Relaxed structures from a DFT study of F on O's site next to Ti on Hf's site in HfSiO4 (I41/amd)

They can include metastable forms and reference structures, such as a clean host or a free molecule. Learned potentials proposed many of the starting structures, and made any amorphous part.

A periodic cell (FHf29O119Si30Ti, charge -1, net moment 2 μB), relaxed in DD-r2SCAN (26.9% exact exchange):
180
Lattice="9.8282 3.2761 8.9057 3.2761 -9.8282 -8.9057 -3.2761 9.8282 -8.9057" pbc="T T T"
O -0.026 1.169 -15.929
Si -0.001 0.002 -14.853
O 1.201 -3.295 -14.418
O 1.205 -0.005 -13.768
Hf 3.273 0.003 -13.358
Si 0.122 3.275 -13.295
O 3.269 -2.067 -12.949
O 3.277 2.062 -12.932
O 0.032 2.06 -12.267
O 0.033 4.491 -12.267
Si 3.274 -3.269 -11.869
Hf 0.008 -0.019 -11.876
Si 3.283 3.275 -11.875
O 2.071 -0.014 -11.451
O 4.485 -0.011 -11.456
O -2.069 6.554 -11.454
O 2.058 -3.248 -10.816
O 4.495 -3.25 -10.823
O 2.071 3.273 -10.803
O 4.486 3.281 -10.8
Si 3.286 -6.552 -10.416
Si 3.28 -0.018 -10.384
Hf 0.002 3.275 -10.365
Hf 6.562 3.281 -10.384
O 6.561 -1.205 -9.976
O 0.003 1.205 -9.964
O 6.544 1.207 -9.975
O -0.007 5.346 -9.967
O 3.275 -7.811 -9.441
O 3.275 -5.293 -9.441
O 3.282 -1.217 -9.31
O 3.279 1.203 -9.329
O 3.256 5.343 -9.325
Hf 3.273 -9.781 -8.88
Hf 3.273 -3.324 -8.879
Si 0.008 -0.005 -8.903
Si 6.553 0.001 -8.907
Hf 3.281 3.27 -8.909
Si -0.014 6.557 -8.907
O 1.194 -3.259 -8.491
O 5.356 -3.275 -8.496
O 1.206 3.276 -8.485
O 5.34 3.278 -8.482
O 7.747 3.257 -8.493
O 5.472 -6.549 -7.818
O 1.214 -0.001 -7.836
O 5.348 0.004 -7.838
O 7.757 -0.001 -7.838
O -1.217 6.552 -7.837
O 1.191 6.555 -7.839
Ti 3.383 -6.553 -7.572
Si 6.555 -3.276 -7.422
Hf 3.28 -0.009 -7.426
Si -0.001 3.277 -7.416
Si 6.551 3.273 -7.417
Hf 3.244 6.553 -7.434
O 3.247 -4.448 -7.023
O 3.28 -2.036 -6.975
O 9.83 2.033 -6.975
O 3.282 2.071 -7.013
O 3.274 4.486 -7.008
O 6.548 -2.065 -6.357
O -0.002 2.068 -6.354
O -0.002 4.487 -6.355
O -0.006 8.617 -6.359
O 6.576 -4.472 -6.344
O 6.558 2.066 -6.349
O 6.532 4.475 -6.341
Hf 6.534 -6.552 -5.975
Hf 6.458 6.552 -5.971
Si 3.275 -3.28 -5.946
Hf 0.006 0.001 -5.929
Hf 6.552 -0.003 -5.936
Si 3.28 3.275 -5.943
Hf -0.018 6.555 -5.931
O 4.492 -6.554 -5.5
O 2.071 0.011 -5.518
O 4.49 0.015 -5.518
O 8.613 -0.02 -5.513
O 2.049 6.556 -5.522
O 4.449 6.555 -5.539
F 8.549 6.554 -5.221
O 2.072 -3.284 -4.856
O 4.482 -3.275 -4.864
O 8.623 -3.271 -4.863
O 2.07 3.276 -4.884
O 4.485 3.274 -4.871
O 8.625 3.284 -4.859
O 2.07 9.824 -4.867
Hf 6.552 -3.282 -4.453
Si 3.28 0.006 -4.455
Hf 0.002 3.278 -4.451
Si 3.251 6.557 -4.454
Si 9.821 -0.013 -4.447
Hf 6.558 3.274 -4.449
O 6.551 -5.341 -4.027
O 6.549 -1.21 -4.034
O 0.002 1.203 -4.036
O 6.561 1.205 -4.031
O 6.532 5.349 -4.046
O -0.003 5.351 -4.035
O 6.529 7.76 -4.044
O 9.823 -5.343 -3.378
O 3.286 -1.202 -3.389
O 9.825 -1.215 -3.372
O 3.28 1.211 -3.388
O 9.817 1.198 -3.386
O 3.274 5.348 -3.396
O 3.281 7.765 -3.392
Hf 3.279 -3.26 -2.971
Hf 9.841 -3.279 -2.952
Si 0.002 -0.003 -2.963
Si 6.555 -0.005 -2.966
Hf 3.28 3.277 -2.974
Si 6.547 6.555 -2.974
Hf 3.275 9.834 -2.968
O 5.345 -3.272 -2.552
O 11.904 -3.278 -2.589
O 1.22 3.278 -2.588
O 5.361 3.277 -2.555
O 7.771 3.285 -2.557
O 5.346 9.839 -2.551
O 7.764 -3.276 -2.541
O 1.22 -0.022 -1.914
O 5.347 0.002 -1.9
O 7.762 -0.013 -1.897
O 5.347 6.554 -1.899
O 7.766 6.557 -1.916
Si 6.55 -3.276 -1.484
Hf 3.27 0.01 -1.484
Hf 9.837 -0.011 -1.474
Si 6.568 3.28 -1.485
Hf 3.269 6.551 -1.485
Si 6.551 9.844 -1.478
O 3.276 -2.067 -1.07
O 3.312 2.074 -1.086
O 9.824 2.066 -1.068
O 3.314 4.484 -1.088
O 9.853 -4.48 -1.043
O 9.854 -2.077 -1.042
O 6.535 -2.068 -0.417
O 6.584 2.067 -0.425
O 6.584 4.491 -0.424
O 6.551 8.623 -0.422
O 6.551 11.044 -0.407
Si 9.854 -3.279 0.046
Hf 6.552 0.004 -0.001
Si 3.338 3.28 -0.008
Hf 6.548 6.556 -0.001
O 2.08 0.001 0.41
O 4.489 0.002 0.418
O 8.615 -0.007 0.424
O 4.488 6.553 0.417
O 8.622 6.555 0.417
O 4.57 3.278 1.032
O 8.575 -3.278 1.053
O 8.635 3.272 1.076
O 10.967 -3.278 1.197
Si 3.278 0.001 1.484
Si 9.826 0.001 1.489
Hf 6.574 3.279 1.493
Hf 6.546 9.835 1.482
O 6.545 -1.208 1.903
O 6.561 1.206 1.902
O 6.559 5.349 1.9
O 6.547 7.759 1.897
O 9.806 -1.199 2.567
O 3.299 1.197 2.562
O 9.832 1.209 2.556
Si 6.551 0 2.97
Si 6.55 6.555 2.97
O 5.344 3.282 3.382
O 7.763 3.279 3.397
O 7.758 0.005 4.039
O 7.76 6.554 4.03
Hf 9.829 0.005 4.458
Si 6.543 3.28 4.455
O 9.834 2.069 4.865
O 6.54 2.069 5.519
O 8.611 3.249 6.992

A periodic cell (FHf29O119Si30Ti, net moment 1 μB), relaxed in r2SCAN:
180
Lattice="9.8719 3.2906 8.956 3.2906 -9.8719 -8.956 -3.2906 9.8719 -8.956" pbc="T T T"
O 0.006 1.217 -16.001
Si 0.002 0.002 -14.927
O 1.217 -3.289 -14.504
O 1.216 0.005 -13.848
Hf 3.292 0.001 -13.433
Si -0.003 3.295 -13.437
O 3.292 -2.076 -13.017
O 3.316 2.075 -13.011
O 0.003 2.082 -12.36
O 0.002 4.507 -12.359
Si 3.291 -3.291 -11.941
Hf 0.004 0.011 -11.942
Si 3.352 3.286 -11.923
O 2.078 0.002 -11.523
O 4.506 -0.012 -11.526
O -2.077 6.582 -11.523
O 2.074 -3.289 -10.866
O 4.506 -3.294 -10.865
O 2.111 3.289 -10.869
O 4.567 3.294 -10.846
Si 3.287 -6.582 -10.453
Hf 0.021 3.294 -10.451
Si 3.294 -0.003 -10.447
Ti 6.58 3.169 -10.259
O 6.582 -1.241 -10.022
O 0.008 1.219 -10.033
O 6.582 1.169 -10.039
O 0.005 5.366 -10.032
O 3.291 -7.794 -9.378
O 3.285 -5.367 -9.377
O 3.291 -1.218 -9.372
O 3.3 1.209 -9.369
O 3.286 5.366 -9.376
Hf 3.294 -3.292 -8.956
Si 0.005 0.008 -8.954
Hf 3.316 3.29 -8.963
Hf 9.844 3.292 -8.964
Si 0.001 6.58 -8.954
Si 6.583 -0.025 -8.948
O 1.212 -3.288 -8.541
O 5.368 -3.303 -8.536
O 1.224 3.287 -8.544
O 5.359 3.29 -8.492
O 7.802 3.291 -8.491
O 5.36 -6.58 -7.881
O 1.217 0.001 -7.877
O 5.369 -0.015 -7.87
O 7.796 -0.015 -7.869
O -1.213 6.577 -7.878
O 1.217 6.582 -7.88
Hf 3.28 -6.586 -7.473
Si 6.585 -3.3 -7.463
Hf 3.295 -0.001 -7.462
Si 0.01 3.287 -7.466
Hf 3.297 6.572 -7.47
Si 6.58 3.283 -7.436
O 3.282 -4.509 -7.049
O 3.289 -2.079 -7.046
O 3.288 2.069 -7.041
O 9.875 2.073 -7.039
O 3.285 4.504 -7.043
O 6.587 -4.513 -6.382
O 6.582 -2.085 -6.385
O 0 2.073 -6.385
O 6.581 2.065 -6.365
O 0.007 4.502 -6.389
O 6.579 4.497 -6.362
O -0.004 8.657 -6.388
Hf 6.565 -6.588 -5.969
Si 3.287 -3.295 -5.972
Hf 0.01 -0.005 -5.967
Hf 6.579 -0.007 -5.961
Si 3.29 3.287 -5.971
Hf 0.006 6.58 -5.971
Hf 6.581 6.572 -5.985
O 4.505 -6.577 -5.551
O 2.08 6.584 -5.554
O 4.509 6.584 -5.563
O 8.656 6.584 -5.562
O 2.071 -0.003 -5.547
O 4.501 -0.005 -5.547
O 8.657 0 -5.546
O 2.073 -3.292 -4.894
O 4.503 -3.297 -4.896
O 8.661 -3.267 -4.886
O 2.075 3.285 -4.894
O 4.502 3.286 -4.891
O 8.66 3.294 -4.892
O 2.077 9.883 -4.897
Hf 6.578 -3.296 -4.479
Si 3.286 -0.003 -4.473
Si 9.873 0.025 -4.478
Hf 0.002 3.289 -4.48
Hf 6.582 3.289 -4.47
Si 3.297 6.587 -4.481
O 6.626 -5.373 -4.054
O 6.577 -1.218 -4.058
O -0.049 1.209 -4.056
O 6.578 1.211 -4.05
O 0 5.367 -4.062
O 6.585 5.367 -4.058
O 6.585 7.796 -4.065
F 9.871 -5.299 -3.682
O 3.282 -1.217 -3.398
O 9.871 -1.183 -3.385
O 3.28 1.212 -3.398
O 9.872 1.23 -3.397
O 3.296 5.368 -3.407
O 3.297 7.8 -3.404
Hf 3.288 -3.291 -2.984
Hf 9.871 -3.194 -2.97
Si 6.573 -0.004 -2.978
Hf 3.288 3.29 -2.988
Si 6.59 6.584 -2.986
Hf 3.291 9.883 -2.972
O 5.367 -3.296 -2.572
O 7.795 -3.281 -2.576
O 11.945 -3.279 -2.577
O 1.21 3.287 -2.574
O 5.364 3.291 -2.567
O 7.798 3.294 -2.566
O 5.368 9.862 -2.57
O 1.176 -0.002 -1.912
O 5.356 -0.006 -1.905
O 7.792 -0.004 -1.905
O 5.375 6.581 -1.907
O 7.806 6.584 -1.908
Si 6.581 -3.293 -1.496
Hf 3.266 -0.002 -1.493
Hf 9.87 0.018 -1.475
Si 6.581 3.292 -1.497
Hf 3.296 6.575 -1.497
Si 6.58 9.871 -1.492
O 9.871 -4.517 -1.194
O 3.286 -2.078 -1.075
O 9.87 -2.079 -1.074
O 3.28 2.072 -1.077
O 9.874 2.083 -1.073
O 3.285 4.5 -1.081
O 6.582 -2.078 -0.42
O 6.58 2.076 -0.421
O 6.583 4.504 -0.417
O 6.584 8.656 -0.416
O 6.573 11.082 -0.413
Si 9.87 -3.358 -0.049
Hf 6.571 -0.006 -0.001
Si 3.282 3.287 -0.003
Hf 6.589 6.585 -0.002
O 2.064 -0.005 0.41
O 4.495 -0.001 0.416
O 8.655 0.007 0.417
O 4.511 6.568 0.42
O 8.664 6.578 0.416
O 8.661 -3.338 1.047
O 11.079 -3.337 1.047
O 4.5 3.29 1.069
O 8.659 3.295 1.072
Si 3.277 -0.003 1.489
Si 9.87 -0.004 1.493
Hf 6.579 3.288 1.464
Hf 6.582 9.875 1.493
O 6.584 -1.219 1.906
O 6.577 1.211 1.901
O 6.584 5.359 1.924
O 6.584 7.794 1.905
O 9.868 -1.224 2.559
O 3.276 1.213 2.566
O 9.878 1.21 2.57
Si 6.58 -0.004 2.981
Si 6.582 6.587 2.987
O 5.358 3.252 3.382
O 7.8 3.251 3.383
O 7.794 0.012 4.058
O 7.792 6.606 4.069
Si 6.579 3.171 4.415
Hf 9.869 -0.002 4.48
O 9.844 2.075 4.902
O 6.579 2.106 5.58
Si 9.807 3.286 5.989
O 8.592 3.295 7.066

A periodic cell (FHf29O119Si30Ti, charge -1, net moment 2 μB), relaxed in r2SCAN:
180
Lattice="9.8719 3.2906 8.956 3.2906 -9.8719 -8.956 -3.2906 9.8719 -8.956" pbc="T T T"
O -0.021 1.186 -16.022
Si 0 0.008 -14.938
O 1.208 -3.307 -14.501
O 1.213 -0.003 -13.845
Hf 3.288 0.003 -13.434
Si 0.124 3.29 -13.372
O 3.284 -2.075 -13.023
O 3.29 2.07 -13.007
O 0.036 2.067 -12.336
O 0.037 4.513 -12.336
Si 3.288 -3.284 -11.936
Hf 0.008 -0.019 -11.944
Si 3.297 3.289 -11.941
O 2.078 -0.015 -11.517
O 4.507 -0.011 -11.523
O -2.076 6.583 -11.521
O 2.065 -3.264 -10.875
O 4.517 -3.269 -10.881
O 2.079 3.287 -10.861
O 4.508 3.295 -10.86
Si 3.299 -6.581 -10.472
Si 3.294 -0.019 -10.442
Hf 0.002 3.289 -10.425
Hf 6.592 3.296 -10.442
O 6.591 -1.213 -10.034
O 0.003 1.213 -10.023
O 6.573 1.215 -10.034
O -0.007 5.368 -10.026
O 3.285 -7.842 -9.48
O 3.285 -5.321 -9.48
O 3.297 -1.225 -9.361
O 3.293 1.209 -9.379
O 3.271 5.364 -9.375
Si 0.008 -0.005 -8.954
Si 6.582 0.001 -8.958
Hf 3.295 3.284 -8.958
Si -0.013 6.586 -8.958
Hf 3.289 -9.825 -8.93
Hf 3.289 -3.339 -8.929
O 1.202 -3.275 -8.541
O 5.379 -3.29 -8.547
O 1.214 3.29 -8.535
O 5.362 3.293 -8.532
O 7.784 3.273 -8.543
O 5.486 -6.578 -7.861
O 1.221 -0.001 -7.879
O 5.37 0.003 -7.881
O 7.794 -0.001 -7.88
O -1.223 6.582 -7.879
O 1.199 6.584 -7.882
Ti 3.398 -6.582 -7.62
Si 6.584 -3.29 -7.464
Hf 3.295 -0.012 -7.467
Si -0.001 3.292 -7.458
Si 6.58 3.287 -7.46
Hf 3.259 6.582 -7.477
O 3.268 -4.479 -7.066
O 3.296 2.076 -7.053
O 3.293 -2.049 -7.018
O 9.873 2.046 -7.018
O 3.288 4.507 -7.049
O 6.605 -4.494 -6.378
O 6.578 -2.072 -6.391
O -0.002 2.075 -6.388
O 6.587 2.073 -6.383
O -0.003 4.509 -6.389
O 6.56 4.496 -6.375
O -0.006 8.653 -6.393
Hf 6.563 -6.581 -6.009
Si 3.291 -3.301 -5.982
Hf 0.005 0.001 -5.963
Hf 6.581 -0.003 -5.969
Si 3.294 3.289 -5.976
Hf -0.018 6.584 -5.965
Hf 6.485 6.581 -6.006
O 2.077 0.01 -5.551
O 4.511 0.013 -5.551
O 2.055 6.585 -5.554
O 4.469 6.583 -5.574
O 4.51 -6.583 -5.543
O 8.65 -0.018 -5.546
F 8.583 6.583 -5.251
O 2.08 -3.304 -4.884
O 4.504 -3.291 -4.89
O 8.659 -3.285 -4.889
O 2.077 3.29 -4.908
O 4.506 3.287 -4.897
O 8.662 3.304 -4.887
O 2.076 9.867 -4.893
Hf 6.581 -3.297 -4.478
Si 3.295 0.005 -4.481
Si 9.865 -0.012 -4.473
Hf 0.001 3.292 -4.476
Hf 6.587 3.289 -4.475
Si 3.265 6.586 -4.479
O 6.578 -5.363 -4.052
O 6.579 -1.218 -4.059
O 0.002 1.211 -4.061
O 6.59 1.213 -4.056
O -0.003 5.372 -4.06
O 6.557 5.37 -4.069
O 6.554 7.798 -4.067
O 9.867 -5.364 -3.395
O 3.299 -1.21 -3.407
O 9.869 -1.221 -3.39
O 3.295 1.217 -3.406
O 9.861 1.207 -3.404
O 3.29 5.369 -3.414
O 3.295 7.801 -3.41
Hf 3.294 -3.275 -2.989
Hf 9.884 -3.293 -2.969
Si 0.002 -0.003 -2.98
Si 6.585 -0.004 -2.983
Hf 3.295 3.291 -2.99
Si 6.576 6.584 -2.991
Hf 3.29 9.878 -2.985
O 5.367 -3.286 -2.568
O 7.801 -3.291 -2.557
O 11.955 -3.292 -2.603
O 1.226 3.292 -2.599
O 5.382 3.291 -2.571
O 7.807 3.3 -2.573
O 5.367 9.884 -2.567
O 1.227 -0.018 -1.922
O 5.369 0.001 -1.909
O 7.799 -0.013 -1.906
O 5.369 6.583 -1.907
O 7.804 6.586 -1.927
Si 6.58 -3.291 -1.492
Hf 3.285 0.009 -1.493
Hf 9.881 -0.011 -1.482
Si 6.597 3.295 -1.493
Hf 3.284 6.58 -1.493
Si 6.581 9.888 -1.486
O 9.899 -4.502 -1.051
O 3.29 -2.074 -1.079
O 9.901 -2.084 -1.05
O 3.324 2.081 -1.093
O 9.867 2.073 -1.076
O 3.326 4.506 -1.095
O 6.565 -2.076 -0.417
O 6.612 2.075 -0.425
O 6.611 4.514 -0.424
O 6.581 8.66 -0.423
O 6.581 11.096 -0.407
Si 9.903 -3.293 0.047
Hf 6.582 0.004 -0.001
Si 3.348 3.294 -0.007
Hf 6.578 6.586 -0.002
O 2.088 0.001 0.41
O 4.512 0.002 0.419
O 8.652 -0.007 0.425
O 4.511 6.582 0.418
O 8.659 6.585 0.417
O 4.587 3.292 1.042
O 8.615 -3.292 1.061
O 8.671 3.287 1.083
O 11.027 -3.293 1.205
Si 3.294 0.001 1.492
Si 9.87 0.001 1.497
Hf 6.601 3.294 1.501
Hf 6.575 9.881 1.491
O 6.575 -1.216 1.912
O 6.589 1.214 1.911
O 6.588 5.372 1.909
O 6.577 7.797 1.906
O 9.85 -1.206 2.583
O 3.313 1.204 2.578
O 9.876 1.217 2.572
Si 6.58 0.001 2.986
Si 6.579 6.585 2.987
O 5.365 3.296 3.399
O 7.799 3.294 3.415
O 7.794 0.006 4.064
O 7.796 6.584 4.056
Hf 9.874 0.004 4.483
Si 6.572 3.295 4.48
O 9.878 2.077 4.891
O 6.569 2.077 5.552
O 8.648 3.265 7.033
